Within DD-PBE0 on HSE06 geometries, an interstitial Fe atom (Fe_i) in silicon (charge +1, spin 3/2, about C3v symmetry, nucleus: Fe with 10 Si at 2.42 to 2.80 Å, part of the defect and with the most spin) is found to have an integrated spin magnetization in the atom's Voronoi volume of 2.517 electrons.